First-principles data

clean TiN(100) vs. a-SiO2 with 4.1 OH/nm², initial uptake of W(CO)6 after the inhibitor (dimethylamino)trimethylsilane (100 Pa; a full layer wherever it stays), 10 Pa precursor partial pressure by transition-state theory on optB88-vdW//r²SCAN+rVV10 (no better than guessing on published processes) (remark: r2SCAN+rVV10 missed its lab check on sticking probabilities; first steps on ideal surfaces, not a film's selectivity; one patch of a glass that a learned potential made; the limits are for a further step that takes 1 s or no time; the slab has a lower form; this approach missed its lab check on selectivity; uptake on SiO2 is rough) => lower bound on log₁₀(r_TiN(100)/r_SiO2) at 150 °C 19.4, lower bound on log₁₀(r_TiN(100)/r_SiO2) at 250 °C 12.9, upper limit of the base-10 logarithm of the uptake rate on TiN(100) relative to SiO2 at 150 °C 21.9, upper limit of the base-10 logarithm of the uptake rate on TiN(100) relative to SiO2 at 250 °C 18.6